Simulation summary

At the HSE06 level, Ge on P's site in In4AsP3 [P-43m] (an ordered alloy, with the pure elements as reservoirs) (remark: not converged with the cell's size; not checked against measurements) shows a formation energy with Fermi level at valence band top (charge 0) of 1.96 eV.
According to r2SCAN+rVV10 on rescaled rev-vdW-DF2 geometries, As substituting for one Pt atom at a depth of 4.0 Å in Si-terminated PtSi(011) (axes b < a < c) (remark: the same calculation in rev-vdW-DF2 missed its lab check on pure metals) has a substitution energy (As taken from gaseous AsH3 minus 3/2 H2, Pt returned to solid Pt) of 2.87 eV.
At the HSE06-D3(BJ)//r2SCAN+rVV10 with a ωB97M-V cluster correction level, the etch step (*Si)2(*SiH)SiH + NF2(g) → (*Si)2(*SiH)Si• + NHF2(g) (NF2• taking H) on Si(100)-(2×1), with one H on each dimer atom (1.18 nm² cell) (remark: not checked against measurements) shows an adsorption energy before reaction (negative if bound) of -0.11 eV, a reaction energy (from the separated reactants to the separated products) of 0.16 eV, a reaction energy (from the separated reactants to the adsorbed products, before desorption) of 0.00 eV and a desorption energy of the gaseous product of 0.15 eV.
At the PW6B95-D3(BJ)//ωB97X-D3(BJ) level, the gas-phase protolysis MoOCl4 + (CH3)3CNH2 → MoO((CH3)3CNH)Cl3 + HCl (remark: the same calculation in ωB97M-V missed its lab check on activation energies) shows an activation enthalpy at 298 K (from separated reactants, singlet path) of 24.3 kJ/mol.
According to PBE0-D3(BJ)//ωB97X-D3(BJ), the gas-phase dissociative electron attachment e⁻ + CrO2Me2 → CrO2Me + CH3⁻ (remark: not checked against measurements; the double hybrid and the other functionals disagree) has a thermochemical threshold energy at 0 K of 2.30 eV.
At the one-shot HSE06 on r2SCAN+rVV10 orbitals and geometries level, a substrate-free film of 8 cation layers cut parallel to (100) from crystalline SnO2 of the α-PbO2 structure type (Pbcn) (indexed on a 4.7 × 5.7 × 5.2 Å cell, bare) (remark: not checked against measurements; a one-shot gap may be too wide; the k-mesh can miss a band edge) shows an electron affinity (from the bulk band edge, mean of both faces) of 6.58 eV.
At the LC-ωPBE-D3(BJ)/SMD//B3LYP-D4 level, the aqueous cleavage of the Si-Si bond of SiH3-SiH3 (a cluster model of silicon) by water (helped by F⁻) (3 further explicit waters, etchant at 1 mol/L, direct path with no adduct) (remark: this method missed its lab check; the change with temperature is unreliable; rough, as its top isn't a saddle) shows a log10 of the Eyring rate per bond in s⁻¹ (80 °C, 1 mol/L of etchant) of -6.4.
At the PBEsol level, perovskite SrTiO3 ((111) film at -3% biaxial strain, space group C2/m, pseudocubic axes a ≤ b ≤ c) (remark: the same calculation in PBEsol on the r2SCAN+rVV10 structure missed its lab check) shows an optical permittivity along a of 6.25, an optical permittivity along b of 6.36 and an optical permittivity along c of 6.36.
At the PBE0-D3(BJ) level, the gas-phase reaction HfCp2(OtBu)2 → HfCp2(OH)(OtBu) + Me2C=CH2 (remark: not checked against measurements) shows a reaction enthalpy at 298 K of 75.0 kJ/mol and a reaction entropy at 298 K and 1 bar of 188 J/(mol K).
According to HSE06 on r2SCAN geometries, a Ga atom (bonded to 4 O at 1.81 to 1.90 Å) (the higher in coupling of 2 such) in InGaZnO4 with an amorphous structure (defect-free, quenched sample 5) (remark: such values missed their lab check; a learned potential made the glass) has a quadrupole coupling C_Q of ⁷¹Ga of 18.2 MHz.
At the detailed balance with unit sticking on r2SCAN+rVV10//rev-vdW-DF2 level, RhCl(CO)2 adsorbed on Si-terminated MnP-type RhSi(011) (axes b < a < c) (remark: the same calculation in rev-vdW-DF2 missed its lab check on binding energies) shows a log10 of the desorption rate constant in s⁻¹ (200 °C) of -21.8, a log10 of the desorption rate constant in s⁻¹ (300 °C) of -14.8 and a log10 of the desorption rate constant in s⁻¹ (400 °C) of -10.0.
At the transition-state theory on HSE06-D3(BJ)//r2SCAN+rVV10 level, Mo(CO)6 adsorbed on a full inhibitor layer of (dimethylamino)dimethyl(octyl)silane (bound by SiMe2(nOct)(NMe2) + H* → SiC10H23* + C2H7N; 2.7 per nm²), less one molecule per cell, on amorphous Al2O3 with 7.2 OH/nm² (1.11 nm² cell) (remark: not checked against measurements; one patch of a glass that a learned potential made; the slab has a lower form; with estimated vibrations) shows a Arrhenius activation energy of molecular desorption (250 °C) of 0.51 eV, a log10 of the rate constant of molecular desorption in s⁻¹ (150 °C) of 10.3, a log10 of the rate constant of molecular desorption in s⁻¹ (250 °C) of 11.5 and a log10 of the rate constant of molecular desorption in s⁻¹ (350 °C) of 12.3.
At the r2SCAN on HSE06 geometries level, a complex of a silicon-site vacancy and oxygen at the carbon position in 4H-SiC (4H polytype, charge +1, spin 3/2, on the hexagonal site of C and the quasi-cubic site of Si, about Cs symmetry, nucleus: C with 4 Si at 1.86 to 1.95 Å, 3.12 Å from the atom with the most spin) (remark: a state with opposed spins is lower; not HSE06's ground state) shows a net spin on the atom (in its Voronoi cell) of 0.051 electrons.
At the scalar-relativistic LDA level, a pair of neutral Ge atoms in vacuum (lowest electronic state found, relative to the separate atoms) (remark: not checked against measurements) shows an interaction energy (1.2 Å apart) of 37.24 eV, an interaction energy (1.3 Å apart) of 22.48 eV, an interaction energy (1.4 Å apart) of 12.98 eV, an interaction energy (1.5 Å apart) of 6.786 eV, an interaction energy (1.6 Å apart) of 2.766 eV and an interaction energy (1.8 Å apart) of -1.381 eV.
At the r2SCAN+rVV10 level, the reaction C4H10N* → C4H9* + HN* at a full inhibitor layer of butylamine (bound by BuNH2 → C4H10N* + ½ H2; 6.1 per nm²) on bare W(110) (1.48 nm² cell) (remark: this method missed its lab check on layers' densities and losses) shows an activation barrier of 1.46 eV.
According to HSE06, Mn on Si's site in beta-Si3N4 [P63/m] (net spin 4 μB at charge -1 and 5 μB at charge -2) (remark: such energies were too low in their lab check) has a vertical emission energy if radiative (electron capture at charge -1) of 2.07 eV, a vertical photoionization energy (electron release from charge -2) of 3.69 eV, a vertical emission energy if radiative (hole capture at charge -2) of 2.07 eV and a vertical photoionization energy (hole release from charge -1) of 3.70 eV.
At the PBEsol level, Hf5ZnSb3 [P6_3/mcm] (r2SCAN structure) shows a mean Fermi velocity of 3.75 ×10⁵ m/s.
According to r2SCAN-D4//ωB97X-D3(BJ), the AlF3···SiH3 pre-reaction complex for gas-phase abstraction leading to AlF2 + SiH3F (doublet) (remark: not checked against measurements) has an enthalpy at 298 K relative to the separated reactants of -44.4 kJ/mol.
According to r2SCAN ΔSCF on r2SCAN+rVV10 geometries, a Ta atom (bonded to 5 F, and to 2 Ru and Al of the surface) of intact adsorbed TaF5 on clean RuAl(110) (coverage 1.00 per nm²) (remark: its lab check passed, but had no case like this; its calibration, in a metal, may not carry over; less sure for a transition metal in a compound) has a core-level Ta 4f7/2 binding energy (from the Fermi level, calibrated to one measured line) of 25.43 eV.
At the transition-state theory on r2SCAN+rVV10 (no better than guessing on published processes) level, the initial uptake of bis(cyclopentadienyl)dimethylhafnium after the inhibitor butanal (100 Pa; a layer with a one-molecule gap in each cell wherever it stays) on bare W(110) vs. amorphous Si3N4, NH2 and NH densities 4.3 and 4.3 nm⁻² (precursor at 10 Pa) (remark: this method missed its lab check on sticking probabilities; first steps on ideal surfaces, not a film's selectivity; one patch of a glass that a learned potential made; the slab has a lower form; this approach missed its lab check on selectivity; uptake on W(110) is rough) shows a log10 of the uptake rate on W(110) over that on Si3N4 (150 °C) of 5.4, a log10 of the uptake rate on W(110) over that on Si3N4 (250 °C) of 4.5 and a log10 of the uptake rate on W(110) over that on Si3N4 (350 °C) of 4.0.
At the HSE06+rVV10 on r2SCAN+rVV10 geometries level, one Cs atom on free-standing monolayer 1H-MoS2 with O in place of one S of the upper face (remark: the same calculation in r2SCAN+rVV10 missed its lab check) shows a binding energy (at its deepest site, against the free atom, positive if bound) of 2.69 eV, an energy relative to the free atom (at the transition state for passing through) of 9.85 eV, an energy relative to an adatom on the pristine sheet (at its deepest site) of -0.51 eV and an energy relative to an adatom on the pristine sheet (at the transition state for passing through) of 12.03 eV.
At the optB88-vdW//rev-vdW-DF2 level, the reaction SiHCH3* → SiCH3* + H* on Si-terminated ZrSi2(021) (axes c < a < b) (remark: not checked against measurements) shows a reaction energy (each species adsorbed separately) of -0.36 eV.
According to transition-state theory on r2SCAN on r2SCAN+rVV10 geometries, one Kr atom in amorphous-phase SiO2 (remark: not checked against measurements; a learned potential made the glass; uncertain by an order of magnitude or more) has a log10 of the permeability in mol/(m s Pa) (dilute gas, 200 °C, median over 5 cells) of -34.8, a log10 of the permeability in mol/(m s Pa) (dilute gas, 400 °C, median over 5 cells) of -28.7 and a log10 of the permeability in mol/(m s Pa) (dilute gas, 900 °C, median over 5 cells) of -22.5.
At the r2SCAN level, technetium at the silicon position in zinc-blende Si0.5Ge0.5 [F-43m] (an ordered alloy, net spin 1 μB at charge 0 and 0 μB at charge -1) (remark: this method missed its lab check) shows a transition level above valence band (0/-1) of 0.22 eV and a transition level below conduction band (0/-1) of 0.55 eV.